formula	space group	case	functional	remark	result
Cd2HgZnTe3S	Pmm2	-	r2SCAN	-	hole effective mass mh* harmonically averaged over directions 0.462 m₀; largest normal-mode wavenumber at the simulation cell's Brillouin-zone center 254.3 cm^-1
ordered Mg0.375Cd0.125Zn0.5Se	P3m1, trigonal	-	r2SCAN	-	hole effective mass mh* harmonically averaged over directions 0.496 m₀
Sr2Mn2OTe2F2	I4/mmm, tetragonal	-	r2SCAN	doubtful	hole effective mass mh* harmonically averaged over directions 0.942 m₀
Cs2TlInTe2	Pm, monoclinic	1/1 superlattice	r2SCAN	doubtful	hole effective mass mh* harmonically averaged over directions 0.918 m₀
Hf2Sn2PtS10	P-3m1, trigonal	-	PBEsol	-	hole effective mass mh* harmonically averaged over directions 1.552 m₀
Sr2SbBr	P4/mmm, tetragonal	-	r2SCAN	-	hole effective mass mh* harmonically averaged over directions 0.164 m₀
ordered BeSn0.5Si0.5P2	I-4, tetragonal	-	PBEsol	-	hole effective mass mh* harmonically averaged over directions 0.258 m₀; Voigt–Reuss–Hill shear modulus 58.62 GPa; Hill Young's modulus EH 143.7 GPa; C11 145.2 GPa; C12 58.43 GPa
NaSr2InI4Br2	P1, triclinic	-	GAM	-	hole effective mass mh* harmonically averaged over directions 3.497 m₀
RbZnAs	P6_3/mmc, hexagonal	-	r2SCAN	-	hole effective mass mh* harmonically averaged over directions 0.126 m₀
ordered Mg0.2Hg0.4Zn0.4Te	I-4m2, tetragonal	-	vdW-DF-C09	-	hole effective mass mh* harmonically averaged over directions 0.130 m₀
CsRbAgCl7	I-4m2, tetragonal	-	r2SCAN+D4	doubtful	hole effective mass mh* harmonically averaged over directions 0.893 m₀
NaLi2AuI4	I-42m	-	r2SCAN	doubtful	hole effective mass mh* harmonically averaged over directions 1.212 m₀
B2NP	P-4m2, tetragonal	-	r2SCAN-L	-	hole effective mass mh* harmonically averaged over directions 0.332 m₀
ordered In0.2Al0.8P0.6As0.4	I-4m2, tetragonal	-	PBEsol	-	hole effective mass mh* harmonically averaged over directions 0.294 m₀; Voigt–Reuss–Hill shear modulus 39.24 GPa; Hill Young's modulus EH 100.7 GPa; C11 138.7 GPa; C12 34.64 GPa
PtTeO4	I-4, tetragonal	-	mBJ	doubtful	hole effective mass mh* harmonically averaged over directions 3.155 m₀
La2PtO2	I4/mmm, tetragonal	-	MS2	-	hole effective mass mh* harmonically averaged over directions 0.324 m₀
ordered Ga2Si0.5Ge0.5Se	I-4, tetragonal	-	r2SCAN	-	hole effective mass mh* harmonically averaged over directions 0.172 m₀; largest normal-mode wavenumber at the simulation cell's Brillouin-zone center 395.1 cm^-1; ΔE_mix vs. I-42d Ga2SiSe and I-42d Ga2GeSe 0.336 meV/atom
Rb2TeF4Br2	I4/mmm	-	r2SCAN	-	hole effective mass mh* harmonically averaged over directions 0.718 m₀
FrCsRb2Pt2H4	Amm2	-	PBEsol	-	hole effective mass mh* harmonically averaged over directions 0.903 m₀; Voigt–Reuss–Hill shear modulus 6.63 GPa; Hill Young's modulus EH 17.53 GPa; largest normal-mode wavenumber at the simulation cell's Brillouin-zone center 1976 cm^-1; ΔE_mix vs. Amm2 Fr3CsPt2H4 and Amm2 CsRb3Pt2H4 3.002 meV/atom; Hill-averaged Poisson ratio 0.322
PbSi7C8	P-4m2	-	GFN1-xTB (tight binding)	doubtful	hole effective mass mh* harmonically averaged over directions 1.195 m₀
CrCdGaF6	P312	-	r2SCAN+rVV10	-	hole effective mass mh* harmonically averaged over directions 1.814 m₀; maximum spin magnetic moment on a single atom 2.556 μ_B
Ag2CdI4	P-42m	-	LDA (VWN)	-	hole effective mass mh* harmonically averaged over directions 0.542 m₀
YAl3O6	R-3, rhombohedral	-	TASK	-	hole effective mass mh* harmonically averaged over directions 1.477 m₀
ordered AlP0.2Sb0.8	Imm2, orthorhombic	-	MS-PBEl	-	hole effective mass mh* harmonically averaged over directions 0.313 m₀